First-principles data

Task: estimate the TM result for LiCuAg$_{2}$ZrSe$_{4}$ (P$\bar{4}$2m, #111) (remark: doubtful: the cell and its end members may not have kept one structure).
Answer: ΔH$_{mix}$ relative to LiAg$_{3}$ZrSe$_{4}$ (P$\bar{4}$3m) and LiCu$_{3}$ZrSe$_{4}$ (P$\bar{4}$3m) -14.55 meV atom⁻¹